DFT results

We ran PBE+U on NaCoZrF7 in Cmcm and found that its E_f is -3.33 eV atom⁻¹.

We ran MACE-MPA-0+D3(BJ) (machine-learned potential) on HfPtSe4 in P2/m (+1.6% biaxial strain in the (100) plane, other dimensions held) and found that its E(ε) − E(0) is 4.474 meV per atom and its average in-plane normal stress (+ tensile, − compressive) is 1.906 GPa.

When CrLiNaO4 in Cmcm (+2.25% shear strain between [001] and [100]) is calculated with PET-OMat-S (machine-learned potential), the E(ε) − E(0) is 0.532 meV per atom and the shear component of the stress tensor is 0.568 GPa.

We ran GGA-PBEsol on GeIr2Si in Pmn21 (-3% uniaxial strain along [100]) and found that its first-shell Ge bond distance (max.) is 2.782 Å and its average transverse strain is 1.062 %.

When ClH2In in P6/mmm is calculated with GGA-PBEsol, the density of states N(E) averaged over approximately EF ± 0.2 eV is 0.142 states/eV per atom.

We ran SevenNet-0+D3(BJ) (machine-learned potential) on Ca3Cl2Ga2O5 in I4/mmm (remark: without LO-TO splitting) and found that its maximum zone-center phonon frequency (no LO-TO splitting) is 790 cm-1.

We ran GGA-PBE on B2S2Te in I41md (at 1.5 GPa) and found that its unit-cell edge length a is 6.208 Å, its lattice constant c is 8.670 Å, its theoretical density is 4.240 g/cm^3, its ⟨dNN⟩ is 1.998 Å, its shortest Te–neighbor distance in the first coordination shell is 2.252 Å and its first-shell Te bond distance (max.) is 2.252 Å.

When Ge2NbSi2Ti in C2 is calculated with MACE-MPA-0 (machine-learned potential), the G_VRH is 111.5 GPa, the Young's modulus E in the Hill approximation is 275.3 GPa, the ν_VRH is 0.234, the aggregate compressional wave velocity VP is 7.212 km s⁻¹, the transverse elastic wave velocity in the polycrystal is 4.249 km s⁻¹ and the θD from the mean sound velocity is 564.3 K.